First-principles data

(2×2)-O/Ru(0001) (0.25 ML, hcp hollow), C atom (in C5H5Ru; bonded to H, 2 C and Ru; one of 5 alike) of the adsorbed product of the step RuCp2 → Ru(C5H5)* + C5H5*, coverage 0.99 per nm²
functional: PBEsol ΔSCF on r2SCAN+rVV10 geometries
remark: its lab check passed, but had no case like this; the product may have lower forms
core-level C 1s binding energy (from the Fermi level, calibrated to one measured line): 284.60 eV

clean m-HfO2(-111), C atom (bonded to 2 H, C and S) of intact adsorbed EtSH, coverage 0.76 per nm²
functional: HSE06 ΔSCF on r2SCAN+rVV10 geometries
remark: its lab check passed, but had no case like this; at best metastable, as a reacted form is lower
core-level C 1s binding energy (from the vacuum level of the adsorbate-free surface, calibrated to one measured line): 290.99 eV

hydroxylated α-quartz SiO2(0001) (9.7 geminal OH/nm²), C atom (in C12H33HfN4; bonded to 2 H, N and C; C-N 1.48 Å, C-C 1.51 Å) of reacted Hf(NEtMe)4 (turned into C12H33HfN4 (with H from the slab, on O)), coverage 0.70 per nm²
functional: HSE06 ΔSCF on r2SCAN+rVV10 geometries
remark: its lab check passed, but had no case like this; other products may be lower
core-level C 1s binding energy (from the vacuum level of the adsorbate-free surface, calibrated to one measured line): 291.60 eV

bare Mo(110), C atom (in C5H5Ru; bonded to H, 2 C and Ru; one of 5 alike) of the adsorbed product of the step RuCp2 → Ru(C5H5)* + C5H5*, coverage 0.89 per nm²
functional: RPBE ΔSCF on r2SCAN+rVV10 geometries
remark: its lab check passed, but had no case like this; the product may have lower forms
core-level C 1s binding energy (from the Fermi level, calibrated to one measured line): 284.44 eV

bare RuAl(110), C atom (bonded to 2 H, C and Zn, and to Ru of the surface; one of 2 alike) of intact adsorbed ZnEt2, coverage 1.00 per nm²
functional: PBEsol ΔSCF on r2SCAN+rVV10 geometries
remark: its lab check passed, but had no case like this; at best metastable, as a reacted form is lower
core-level C 1s binding energy (from the Fermi level, calibrated to one measured line): 283.82 eV

bare (100) face of TiN, C atom (bonded to 3 H and Si; one of 3 alike) of intact adsorbed SiHMe3, coverage 0.86 per nm²
functional: PBEsol ΔSCF on r2SCAN+rVV10 geometries
remark: its lab check passed, but had no case like this; the hole is probably overscreened in this small cell
core-level C 1s binding energy (from the Fermi level, calibrated to one measured line): 285.56 eV

bare β-Si3N4(0001), C atom (in C2H5S; bonded to 2 H, C and S) of reacted EtSH (split into C2H5S (on N and Si) and H (on Si)), coverage 0.67 per nm²
functional: PBEsol ΔSCF on r2SCAN+rVV10 geometries
remark: its lab check passed, but had no case like this; the surface is metastable, as it has a lower form; other products may be lower
core-level C 1s binding energy (from the vacuum level of the adsorbate-free surface, calibrated to one measured line): 290.92 eV

pristine (0001) facet of α-phase Al2O3, C atom (in C3H9Si; bonded to 3 H and Si; C-Si 1.85 Å; one of 2 alike) of the adsorbed product of the step SiMe3Cl → SiMe3* + Cl*, coverage 0.73 per nm²
functional: r2SCAN ΔSCF on r2SCAN+rVV10 geometries
remark: its lab check passed, but had no case like this; the product may have lower forms
core-level C 1s binding energy (from the vacuum level of the adsorbate-free surface, calibrated to one measured line): 288.36 eV

pristine Ir(111), C atom (bonded to 3 H and C; one of 4 alike) of intact adsorbed Si(OEt)4, coverage 0.98 per nm²
functional: RPBE ΔSCF on r2SCAN+rVV10 geometries
remark: its lab check passed, but had no case like this
core-level C 1s binding energy (from the Fermi level, calibrated to one measured line): 284.58 eV

bare C54-TiSi2(001), C atom (in C2H5; bonded to 2 H and C, and to Si of the surface) of reacted GaEt3 (split into C4H10Ga (on Si and Ti) and C2H5 (on Si and Ti)), coverage 0.64 per nm²
functional: r2SCAN ΔSCF on r2SCAN+rVV10 geometries
remark: its lab check passed, but had no case like this; the thin slab distorts; the surface is metastable, as it has a lower form; other products may be lower
core-level C 1s binding energy (from the Fermi level, calibrated to one measured line): 284.25 eV

am-InGaZnO4 with a surface OH concentration of 6.9 per nm², C atom (bonded to 3 H and Si; one of 2 alike) of intact adsorbed SiMe2(NMe2)2, coverage 0.86 per nm²
functional: HSE06 ΔSCF on r2SCAN+rVV10 geometries
remark: its lab check passed, but had no case like this; one small patch, and a learned potential made the glass; the surface is metastable, as it has a lower form; a bond of the surface opens
core-level C 1s binding energy (from the vacuum level of the adsorbate-free surface, calibrated to one measured line): 289.15 eV

pristine Al(111), C atom (in C2H6Ga; bonded to 3 H and Ga; one of 2 alike) of reacted GaMe3 (split into C2H6Ga (on Al) and CH3 (on Al)), coverage 0.91 per nm²
functional: r2SCAN ΔSCF on r2SCAN+rVV10 geometries
remark: its lab check passed, but had no case like this; other products may be lower
core-level C 1s binding energy (from the Fermi level, calibrated to one measured line): 283.40 eV

pristine Co(0001), C atom (bonded to F and 2 C, and to 2 Co of the surface) of intact adsorbed hexafluorobutadiene, coverage 1.19 per nm²
functional: RPBE ΔSCF on r2SCAN+rVV10 geometries
remark: its lab check passed, but had no case like this
core-level C 1s binding energy (from the Fermi level, calibrated to one measured line): 286.40 eV

NiSi(010) (clean surface, Pnma indexing, b = shortest axis), C atom (in CF; bonded to F, and to 2 Si and Ni of the surface) of reacted CF2 (split into CF (on Ni and Si) and F (on Si)), coverage 0.89 per nm²
functional: PBEsol ΔSCF on r2SCAN+rVV10 geometries
remark: its lab check passed, but had no case like this; the thin slab distorts; the surface is metastable, as it has a lower form; other products may be lower
core-level C 1s binding energy (from the Fermi level, calibrated to one measured line): 284.57 eV

gaseous N,N'-dimethylacetamidine (HMe-amd), C atom (bonded to 2 N and C), isolated molecule
functional: HSE06 ΔSCF on r2SCAN+rVV10 geometries
core-level C 1s binding energy (from the vacuum level, calibrated to one measured line): 292.22 eV
core-level C 1s binding-energy shift (relative to C bonded to 4 H in gaseous CH4): 1.38 eV

bare (110) face of NiAl, C atom (bonded to O and Co, and to Ni of the surface) of intact adsorbed Co(CO)3(NO), coverage 1.08 per nm²
functional: r2SCAN ΔSCF on r2SCAN+rVV10 geometries
remark: its lab check passed, but had no case like this
core-level C 1s binding energy (from the Fermi level, calibrated to one measured line): 285.75 eV